formula  symmetry  case  theory  result
MgPt2Al  P4/mmm  neutral Pt-on-Al antisite, 32-atom cell  r2SCAN  average outward displacement of the defect's nearest neighbors 0.031 Å; maximum host-atom displacement 0.122 Å
Ba3Si2GeO9  R-3m  -  PBEsol  heat of formation -2.69 eV per atom